crystal & case & method & bond length from Bi to the ligand's sulfuryl O [Å] & length of the shortest Bi–OH₂ bond [Å] & greatest bismuth–oxygen bond length to an aqua ligand [Å] \\
\hline
[Bi(SO$_{4}$)(H$_{2}$O)$_{6}$]⁺ cation in water & capped trigonal prismatic, singlet, ligand bound by 1 sulfuryl O; ligand, in any protonation state: sulfate & B3LYP-D4/C-PCM with no outer waters & 2.311 & 2.425 & 2.608 \\